DFT results

compound; system; theory; remark; result
reduced-density amorphous InGaZnO4 (ρ = 5.24 g cm⁻³); "Ga atom (with a share of the trapped electrons; neighbours O at 1.85, 1.85 and 1.87 Å; nearest metal Zn at 2.55 Å; 1.63 Å from the defect) at an O vacancy (charge 0; the missing O was bonded to 1 Ga and 2 Zn; nearest metals Zn at 1.4 Å, Zn at 1.6 Å, Ga at 1.6 Å, Zn at 3.5 Å and Ga at 3.6 Å)"; r2SCAN ΔSCF; "not checked against measurements; a learned potential made the glass"; core-level Ga 2p binding-energy shift (relative to its element's mean in the defect-free film) -0.59 eV
a-Ga-Zn-O (cation ratio Ga:Zn = 2:1); random atom, defect-free; HSE06 ΔSCF on r2SCAN geometries; "not checked against measurements; a learned potential made the glass"; "core-level Ga 2p binding-energy shift (relative to its element's mean in the defect-free film, mean over 4 sites) -0.16 eV; core-level Ga 2p binding-energy shift (relative to its element's mean in the defect-free film, lowest of 4 sites) -0.50 eV; core-level Ga 2p binding-energy shift (relative to its element's mean in the defect-free film, highest of 4 sites) 0.28 eV; scatter (1σ) of the core-level Ga 2p binding-energy shift (over 4 sites) 0.32 eV; core-level O 1s binding-energy shift (relative to its element's mean in the defect-free film, mean over 16 sites) -0.09 eV; core-level O 1s binding-energy shift (relative to its element's mean in the defect-free film, lowest of 16 sites) -0.79 eV"
amorphous Ga2O3; "Ga atom (with a share of the trapped electrons; neighbours O at 1.83, 1.89 and 1.97 Å; nearest metal Ga at 2.45 Å; 1.73 Å from the defect) at an O vacancy (charge 0; the missing O was bonded to 3 Ga; nearest metals Ga at 1.3 Å, Ga at 1.7 Å, Ga at 3.0 Å, Ga at 3.2 Å and Ga at 3.3 Å)"; HSE06 ΔSCF on r2SCAN geometries; "not checked against measurements; a learned potential made the glass; includes a lasting rearrangement of the glass"; core-level Ga 2p binding-energy shift (relative to its element's mean in the defect-free film) -0.30 eV
amorphous In-Ga-Zn-O (In:Ga:Zn = 4:1:1); "Ga atom (neighbours O at 1.89, 1.96, 1.96 and 1.99 Å; H at 1.62 Å; nearest metal In at 3.21 Å; 1.62 Å from the defect) at an O vacancy holding two H (charge 0; as two H on metals; the missing O was bonded to 3 In and 1 Ga; nearest metals In at 2.2 Å, In at 2.2 Å, In at 2.2 Å, Ga at 2.3 Å and In at 3.1 Å)"; LAK ΔSCF on r2SCAN geometries; "not checked against measurements; a learned potential made the glass"; core-level Ga 2p binding-energy shift (relative to its element's mean in the defect-free film) -0.29 eV
amorphous In-Ga-Zn-O (In:Ga:Zn = 1:3:2); "Ga atom (with a share of the trapped electrons; neighbours O at 1.87, 1.88 and 1.97 Å; nearest metal Ga at 2.47 Å; 1.71 Å from the defect) at an O vacancy (charge 0; the missing O was bonded to 3 Ga; nearest metals Ga at 1.4 Å, Ga at 1.7 Å, Ga at 2.1 Å, Ga at 3.5 Å and Ga at 3.5 Å)"; LAK ΔSCF on r2SCAN geometries; "not checked against measurements; a learned potential made the glass"; core-level Ga 2p binding-energy shift (relative to its element's mean in the defect-free film) -0.63 eV
a-In-Ga-O (cation ratio In:Ga = 1:2); "Ga atom (with a share of the trapped electrons; neighbours O at 1.90, 1.92 and 1.94 Å; nearest metal Ga at 2.42 Å; 1.83 Å from the defect) at an O vacancy (charge 0; the missing O was bonded to 4 Ga; nearest metals Ga at 1.8 Å, Ga at 2.1 Å, Ga at 2.3 Å, Ga at 2.3 Å and Ga at 3.2 Å)"; LAK ΔSCF on r2SCAN geometries; "not checked against measurements; a learned potential made the glass"; core-level Ga 2p binding-energy shift (relative to its element's mean in the defect-free film) -0.13 eV
amorphous In-Ga-Zn-O (In:Ga:Zn = 1:3:6); "Ga atom (neighbours O at 1.87, 1.94 and 1.94 Å; H at 1.59 Å; nearest metal Zn at 2.81 Å; 1.59 Å from the defect) at interstitial H (charge -1; as H on metal; nearest metals Ga at 1.6 Å, Ga at 2.3 Å, Zn at 2.6 Å, Zn at 3.1 Å and Zn at 3.3 Å)"; HSE06 ΔSCF on r2SCAN geometries; "not checked against measurements; a learned potential made the glass; usually not the lowest form at this charge; without the cell's charged background, about 0.2 eV higher per unit of positive charge"; core-level Ga 2p binding-energy shift (relative to its element's mean in the defect-free film) -0.28 eV
amorphous In-Ga-Zn-O (In:Ga:Zn = 3:1:1); "Ga atom (neighbours O at 1.80, 1.84, 1.88 and 1.88 Å; nearest metal Zn at 2.83 Å; 2.07 Å from the defect) at an O vacancy (charge +2; the missing O was bonded to 3 In and 1 Ga; nearest metals Ga at 2.1 Å, In at 2.5 Å, In at 2.5 Å, In at 2.7 Å and In at 3.3 Å)"; LAK ΔSCF on r2SCAN geometries; "not checked against measurements; a learned potential made the glass; without the cell's charged background, about 0.2 eV higher per unit of positive charge"; core-level Ga 2p binding-energy shift (relative to its element's mean in the defect-free film) 0.32 eV
a-Ga-Zn-O (cation ratio Ga:Zn = 5:1); metal atom (of those within 4 Å) whose 1s level changes most at interstitial H (charge +1); LAK ΔSCF on r2SCAN geometries; "not checked against measurements; a learned potential made the glass; without the cell's charged background, about 0.2 eV higher per unit of positive charge; some sites include a lasting rearrangement of the glass"; "core-level Ga 2p binding-energy shift (relative to its element's mean in the defect-free film, mean over 4 sites where that is Ga) 0.20 eV; core-level Ga 2p binding-energy shift (relative to its element's mean in the defect-free film, lowest of 4 sites where that is Ga) -0.09 eV; core-level Ga 2p binding-energy shift (relative to its element's mean in the defect-free film, highest of 4 sites where that is Ga) 0.52 eV; core-level Zn 2p binding-energy shift (relative to its element's mean in the defect-free film, mean over 4 sites where that is Zn) 0.22 eV; core-level Zn 2p binding-energy shift (relative to its element's mean in the defect-free film, lowest of 4 sites where that is Zn) -0.57 eV; core-level Zn 2p binding-energy shift (relative to its element's mean in the defect-free film, highest of 4 sites where that is Zn) 0.99 eV"
gallium mononitride; point defect In_Ga, charge 0, atom: Ga with 4 N at 1.94 to 1.97 Å, 5.2 Å from the defect; HSE06 ΔSCF on r2SCAN geometries; such values missed their lab check, which had only other elements; core-level Ga 2p binding-energy shift (relative to the perfect crystal) 0.05 eV
gallium monoarsenide; Vac_As-C_As, charge 0, atom: Ga with 1 C at 1.98 Å and 2 As at 2.46 Å, 2.0 Å from the defect; PBEsol ΔSCF on r2SCAN geometries; "such values missed their lab check, which had only other elements; one k-point can split like atoms by about 0.3 eV"; core-level Ga 2p binding-energy shift (relative to the perfect crystal) 0.37 eV
a-In-Ga-O (cation ratio In:Ga = 1:5); "Ga atom (neighbours O at 1.91, 1.93, 2.00 and 2.10 Å; H at 1.57 Å; nearest metal Ga at 3.09 Å; 1.57 Å from the defect) at an O vacancy holding one H (charge -1; as H on metal; the missing O was bonded to 1 In and 2 Ga; nearest metals Ga at 1.9 Å, In at 2.0 Å, Ga at 2.4 Å, Ga at 3.4 Å and Ga at 3.6 Å)"; LAK ΔSCF on r2SCAN geometries; "not checked against measurements; a learned potential made the glass; metals trap two of the electrons, and in HSE06 such forms are almost never as stable as charge +1; without the cell's charged background, about 0.2 eV higher per unit of positive charge"; core-level Ga 2p binding-energy shift (relative to its element's mean in the defect-free film) -0.16 eV
amorphous In-Ga-Zn-O (In:Ga:Zn = 2:3:1); "Ga atom (with a share of the trapped electrons; neighbours O at 1.83, 1.88 and 1.94 Å; nearest metal Ga at 2.48 Å; 1.69 Å from the defect) at an O vacancy (charge 0; the missing O was bonded to 1 In and 2 Ga; nearest metals Ga at 1.4 Å, Ga at 1.7 Å, In at 2.3 Å, Ga at 3.5 Å and Zn at 3.6 Å)"; LAK ΔSCF on r2SCAN geometries; "not checked against measurements; a learned potential made the glass"; core-level Ga 2p binding-energy shift (relative to its element's mean in the defect-free film) -0.36 eV
Al2O3-covered In0.5Ga0.5As(110); "Ga atom (bonded to 4 As at 2.48 to 2.49 Å; 9.1 Å into the In0.5Ga0.5As from the interface) in a stack"; PBEsol ΔSCF on HSE06 geometries; "atoms' shifts narrowly missed their lab check; one small model of the interface; the alloy is an ordered stand-in"; "core-level Ga 2p binding-energy shift (relative to the mean line inside the In0.5Ga0.5As) 0.01 eV; initial-state part of the Ga 2p shift (relative to the mean line inside the In0.5Ga0.5As) 0.01 eV; final-state (screening) part of the Ga 2p shift (relative to the mean line inside the In0.5Ga0.5As) 0.00 eV"
a-HfO2 on a-InGa3Zn2O8; "Ga atom (bonded to 5 O at 1.82 to 2.03 Å; 4.1 Å from the defect's centre; 2.2 Å into the amorphous InGa3Zn2O8 from the interface) at C on O's site with added H (charge +4; spin moment 1 μB; 1.0 Å into the amorphous InGa3Zn2O8 from the interface) in a stack"; HSE06 ΔSCF; "atoms' shifts narrowly missed their lab check; one small model of the interface; the mean of any spin-split line; includes a wider rearrangement of the stack; atoms move off their sites; a lower structure may be missing"; core-level Ga 2p binding-energy shift (relative to the mean line inside the amorphous InGa3Zn2O8 without the defect) -0.01 eV
amorphous In-Ga-Zn-O (In:Ga:Zn = 2:1:1); random atom, defect-free; HSE06 ΔSCF on r2SCAN geometries; "not checked against measurements; a learned potential made the glass"; "core-level Ga 2p binding-energy shift (relative to its element's mean in the defect-free film, mean over 14 sites) -0.05 eV; core-level Ga 2p binding-energy shift (relative to its element's mean in the defect-free film, lowest of 14 sites) -0.34 eV; core-level Ga 2p binding-energy shift (relative to its element's mean in the defect-free film, highest of 14 sites) 0.43 eV; scatter (1σ) of the core-level Ga 2p binding-energy shift (over 14 sites) 0.24 eV; core-level Ga 2p binding-energy shift (relative to its element's mean in the defect-free film, mean over the 8 sites where it's bonded to 4 O) -0.06 eV; core-level Ga 2p binding-energy shift (relative to its element's mean in the defect-free film, mean over the 5 sites where it's bonded to 5 O) -0.02 eV"
amorphous In-Ga-Zn-O (In:Ga:Zn = 1:1:4); "Ga atom (neighbours O at 1.81, 1.81 and 1.84 Å; H at 1.73 Å; nearest metal Zn at 2.72 Å; 1.73 Å from the defect) at an O vacancy holding two H (charge 0; as two H on metals; the missing O was bonded to 1 Ga and 2 Zn; nearest metals Zn at 1.8 Å, Zn at 1.9 Å, Ga at 2.4 Å, Zn at 3.3 Å and Ga at 3.3 Å)"; r2SCAN ΔSCF; "not checked against measurements; a learned potential made the glass"; core-level Ga 2p binding-energy shift (relative to its element's mean in the defect-free film) 0.44 eV
amorphous In-Ga-Zn-O (In:Ga:Zn = 3:2:1); "Ga atom (neighbours O at 1.81, 1.88, 1.88 and 1.88 Å; nearest metal Ga at 2.92 Å), pristine, quenched model 2"; LAK ΔSCF on r2SCAN geometries; "not checked against measurements; a learned potential made the glass"; core-level Ga 2p binding-energy shift (relative to its element's mean in the defect-free film) -0.05 eV
amorphous In-Ga oxide (In:Ga = 3:1); "Ga atom (neighbours O at 1.88, 1.92, 1.94 and 2.11 Å; H at 1.67 Å; nearest metal In at 3.00 Å; 1.67 Å from the defect) at an O vacancy holding one H (charge -1; as H on metal; the missing O was bonded to 3 In and 1 Ga; nearest metals In at 2.0 Å, Ga at 2.1 Å, In at 2.5 Å, In at 3.3 Å and In at 3.6 Å)"; HSE06 ΔSCF on r2SCAN geometries; "not checked against measurements; a learned potential made the glass; it may ionize in a larger cell; metals trap two of the electrons, and in HSE06 such forms are almost never as stable as charge +1; includes a lasting rearrangement of the glass; without the cell's charged background, about 0.2 eV higher per unit of positive charge"; core-level Ga 2p binding-energy shift (relative to its element's mean in the defect-free film) 0.16 eV